Calculated properties

We ran r2SCAN-D4//PBE0-D3(BJ) on the gas-phase reaction SiI(CH3)3 → SiI(CH3)2 + CH3 (remark: not checked against measurements) and found that its 298 K enthalpy of reaction is 349.3 kJ/mol.

We ran PBE0-D3(BJ) on the gas-phase reaction Ti(OEt)4 + H2S → Ti(OEt)3(SH) + EtOH (remark: not checked against measurements) and found that its molar enthalpy of reaction, Δ_rH_m, at 298 K is 25.6 kJ/mol and its entropy change of the reaction at 298 K and 1 bar is 20 J/(mol K).